DFT results

We ran PET-MAD-S 1.6+D3(BJ) (machine-learned potential) on Cu substituting for Mg (site 1 of 3) in K2Mg3SiP4 [C2] (1 in 9) and found that its substitution energy E_sub is 1.62 eV. When SrPdF6 (11-20) [R-3m, No. 166] (3.6-Å-thick slab) is calculated with hybrid DFT (HSE06), the nearest-neighbor distance averaged over all atoms is 1.983 Å, the film thickness (nucleus to nucleus) is 2.566 Å and the separation of the closest pair of atoms is 1.907 Å. We ran DFT-PBEsol on CaNi2In2 (100) [I4/mmm, No. 139] (6.5-Å-thick slab) and found that its calculated VBM–CBM gap is 0.00 eV. We ran MS1 on Ni(Cr)^0 in ZrCrNi4 [F-43m, No. 216] (24-atom host supercell) (remark: not the ground state) and found that its density of states within about 0.4 eV of the Fermi energy is 0.792 states/eV per atom, its spin polarization near the Fermi level is -1.40 %, its total spin magnetic moment of the cell is 16.91 μB and its highest spin magnetic moment among all atomic sites is 3.492 μB. We ran hybrid DFT (HSE06) on a neutral Cd vacancy in Pb4Cd2Se5Te [P-3m1] (36-atom cell, from the pure elements) (remark: doubtful: it includes the strain energy of another functional's geometry) and found that its defect formation energy is 2.41 eV. When a (100) film of YPd2Si2 (about 8 Å thick) is calculated with DFT (r2SCAN), the work function is 4.35 eV. When Mg2SnSiAs4 [I-4, No. 82] is calculated with HSE12, the cell volume per atom is 25.2 Å^3/atom. We ran DFT-PBEsol on Ce2In [P63/mmc, No. 194] and found that its cell volume per atom is 27.3 Å^3/atom. We ran HISS on SrCoSeO6 (11-20) [P312, No. 149] (4.9-Å-thick slab) and found that its calculated VBM–CBM gap is 3.81 eV. We ran hybrid DFT (HSE06) on Te(Sb) (5-fold site) in a sheet of AuSb2S2 (sublattice concentration 1/8) (remark: doubtful: it includes the strain energy of another functional's geometry) and found that its substitution energy E_sub is 0.86 eV. When YPtGa4 (110) [Cmcm, No. 63] (12.2-Å-thick slab) is calculated with GAM, the density of states within about 0.2 eV of the Fermi energy is 0.397 states/eV per atom. When La4PoTe3 [Pm-3m, No. 221] is calculated with r²SCAN+SOC, the density of states within about 0.4 eV of the Fermi energy is 0.703 states/eV per atom. When a (110) slab of TiNiGe (ca. 8 Å thick, in the ordered crystal's own setting) is calculated with DFT (r2SCAN), the electron affinity (EA) is 4.06 eV. We ran DFT (r2SCAN) on Al substituting for Ga in TiIr2Ga [P4/mmm] (1 in 8) and found that its substitution energy E_sub is -0.91 eV. We ran DFT-PBEsol on V(O)^0 in a sheet of CuAsO2 (32-atom simulation cell, with respect to the elemental phases) and found that its defect formation energy is 3.45 eV. We ran HLE16 on HgZnSe2 [Pna21, No. 33] (remark: doubtful) and found that its average ε_∞ is 6.651 and its zero-frequency electronic refractive index (directional average) is 2.579.